Computed values

* Hf2ZrS3Se3, sheet: HSE06@PBE conduction band minimum below the vacuum level 4.70 eV
* ordered In₀.₅Ga₀.₅Se, freestanding sheet, in-plane uniaxial ε = -1.6%, ⊥ shortest lattice translation: LDA (remark: doubtful) conduction band minimum below the vacuum level 4.72 eV